PBE0-D3(BJ) gives gaseous CH3NCH2 a shortest C-H bond length of 1.090 Å, a longest carbon-hydrogen bond length of 1.10 Å, a shortest C-N bond length of 1.260 Å and a longest carbon-nitrogen bond length of 1.44 Å.

r2SCAN predicts that interstitial hydrogen adjacent to a vacancy on the oxygen sublattice in IGZO (InGaZnO4) (space group P2/m) (cation-ordered model, O sublattice site surrounded by 3 In + 1 Zn at 2.12 Å on average, spin moment 1 μB at charge +2 and 0 μB at charge +1, higher-energy local minimum at charge +1) (remark: one charge is never the lowest (negative U); the pair isn't bound at some charges; one vibration describes it poorly; from an extrapolated curve; such barriers missed their lab check, and real ones can be far lower) has a classical barrier for hole capture at charge state +1 (configuration-coordinate diagram) of 0.00 eV.

r2SCAN gives Zr substituting for Ni at the Σ5 (310)[001] symmetric tilt grain boundary in NiAl with the CsCl structure (replacing nickel 0.7 Å from the grain-boundary plane, one solute atom for every 0.78 nm²) (remark: not checked against measurements) a segregation energy relative to a substitutional site in bulk NiAl (negative = favorable segregation) of -2.49 eV.

HSE06 predicts that a Si dangling bond (backed by three Si, a model of the Pb1 centre) near the interface of Si(001)/SiO2 interface, model 2 (1.1 angstroms inside the silicon from interface 2) (remark: one site in one model) has a net spin moment, q = +1 of 0.00 μB, a minimum bond length at the Si atom (Si–Si bond), charge state +1 of 2.297 Å and an intrinsic atomic orbital charge, Si atom, q = +1 of 0.15 e.

transition-state theory with Eckart tunneling on ωB97M-V//ωB97X-D3(BJ) gives Ni(CH2CHCH2)2 + N2H4 → Ni(CH2CHCH2)(NH2NH) + CH3CHCH2 (gas-phase protonolysis) (remark: this method missed its lab check on rates) a log10(k_∞/k_coll) at 100 °C of -14.4, a log10(k_∞/k_coll) at 200 °C of -12.5, a log10(k_∞/k_coll) at 300 °C of -11.2 and a log10(k_∞/k_coll) at 400 °C of -10.2.

harmonic transition-state theory on optB88-vdW//rev-vdW-DF2 predicts that the reaction CH2NC* → CHNC* + H* on Ru(0001) (remark: the same calculation in rev-vdW-DF2 missed its lab check on barriers) has a log10(k_f/s⁻¹) at 200 °C of 8.3, a log10(k_f/s⁻¹) at 300 °C of 9.0, a log10(k_f/s⁻¹) at 400 °C of 9.6 and a log10(k_rev/s⁻¹) at 300 °C, per site at unit coverages of 8.2.

r²SCAN+rVV10 predicts that the reaction MoCp2H2 → C10H11Mo* + H* (by C-H scission; MoCp2H2 = bis(cyclopentadienyl)dihydridomolybdenum) on bare Cu(111) (0.88 nm² cell) has a C–H separation at the saddle point for the bond that breaks of 1.53 Å and a lower bound on the saddle-point imaginary frequency of 1016 cm-1.

PBEsol predicts that polar orthorhombic (Pca21) Hf0.5Zr0.5O2 with Zn on 9.38% of the cation sites and compensating vacancies on 4.69% of the O sites (stress-free, one quasi-random Zr15Hf14Zn3O61 cell, single domain, axis 1 the long one and 3 along the polarization as counted from fluorite) (remark: not checked against measurements; linear only in small strains) has an elastic stiffness C44 of 65 GPa, an elastic stiffness C55 of 63 GPa and an elastic stiffness C66 of 83 GPa.